DFT results

According to DFT (r2SCAN), CCr3V3 (311) [Fd-3m, #227] (no spin) has a surface energy γ of 3.45 J/m². According to r2SCAN+rVV10, the (010) surface of Cs2UO4 [Cmmm] has a surface energy γ of 0.11 J/m². At the DFT (r2SCAN) level, Al4Co3 (01-12) [R-3m, #166] shows a surface energy γ of 2.07 J/m². According to DFT (r2SCAN), BNZr4 (100) [Cmmm, #65] has a surface energy γ of 1.91 J/m². According to DFT-PBEsol, O7Y2Zr2 pyrochlore (110) has a surface energy γ of 1.23 J/m². At the r2SCAN+rVV10 level, the (01-15) surface of AgAu3Bi2 [R-3m] (remark: perhaps lowered by a distortion) shows a surface energy γ of 0.93 J/m². According to DFT (r2SCAN), NSr3Te (110) [Pm-3m, #221] has a surface energy γ of 0.25 J/m². At the DFT (r2SCAN) level, the (101) surface of Ge3SiO8 [P21/c] shows a surface energy γ of 1.19 J/m². According to DFT (r2SCAN), Al2CTe (101) [I-42d, #122] (remark: may be polar) has a surface energy γ of 1.18 J/m². At the DFT (r2SCAN) level, the (001) surface of Zn2H2O [I-4m2] shows a surface energy γ of 0.05 J/m². According to DFT (r2SCAN), C2Mn4Zn (201) [Pnma, #62] has a surface energy γ of 1.78 J/m². According to DFT (r2SCAN), the (10-11) surface plane of akimotoite (MgO3Si) [R-3, #148] has a surface energy γ of 1.28 J/m².